crystal & case & functional & remark & result \\
\hline
gas-phase dissociative ionization e⁻ + Si(OH)(OMe)3 → Si(OH)(OMe)2 + OCH3⁺ (rearranged) + 2 e⁻ & - & B2GP-PLYP-D3(BJ)//ωB97X-D3(BJ) & not checked against measurements & thermochemical threshold energy at 0 K 12.48 eV \\
GaF3(01-12) at its fivefold site & reaction Ga(acac)2* + F* → Ga vacancy + GaF(acac)2(g) at a top Ga atom (originally bonded to 5 F), 2.01 nm² cell & r2SCAN+rVV10 & not checked against measurements; a state may be metastable & desorption energy of the etch product 4.77 eV \\
N on O's site in amorphous In-Ga-Zn oxide (In:Ga:Zn = 1:4:1) & at an O site originally bonded to Ga at 1.82 Å, Ga at 2.03 Å, Ga at 2.18 Å, In at 2.34 Å & DD-PBE0 & a learned potential made the glass; not checked against measurements, and a related check on crystals missed; one site in one model & transition level below conduction band (+1/-1) 1.96 eV; transition level above valence band (+1/-1) 2.32 eV \\
P substituting for Si at the coincidence interface of Si-terminated CoSi2(111) with N-terminated WC-type TaN(0001) & substituting for Si 2.0 Å from the interface plane, one solute atom per 0.86 nm², matched at 7:12 surface cells, rotated by 10.9°, TaN strained by -2.2% and -2.2% & r2SCAN & not checked against measurements; an idealized interface, with no sites tried inside the TaN; a lower structure may exist; the clean interface may be only metastable & segregation energy from a substitutional site in bulk CoSi2 (negative if bound) -0.24 eV \\